BaMg2Ga3 [Cmcm]; r²SCAN; width of the photon-energy range with hyperbolic dispersion 0.00 eV; average imaginary part of the interband relative permittivity (800–2500 nm) 31